Formula & Symmetry & Functional & Remark & Highest optical phonon frequency at Γ [1/cm] \\
\hline
ZnAl₂SnBi₄ & I4̄2m & LDA & without LO-TO splitting & 298 \\
RuAl₅ & P3̄m1 & PET-OMat-S (machine-learned potential) & without LO-TO splitting & 349 \\